Computed values

formula  case  functional  remark  O 1s core-level binding energy (CLBE, from the surface's pre-adsorption vacuum level, aligned to one measured peak) [eV]  O 1s CLS relative to the substrate component [eV]
hydroxylated monoclinic HfO2(-111) surface (2.3 terminal OH/nm², 2.3 bridging OH/nm²)  surface O atom (bonded to Hf, and to Si of the adsorbate; accepting an H bond from O; level with the adsorbate-free surface's top heavy atom) beside the adsorbed product of the step O-H* + SiH2(NEt2)2 → O-SiH2(NEt2)* + HNEt2, surface concentration Γ = 0.76 nm⁻²  HSE06 ΔSCF on r2SCAN+rVV10 geometries  its lab check passed, but had no case like this; the product may have lower forms  535.57  0.37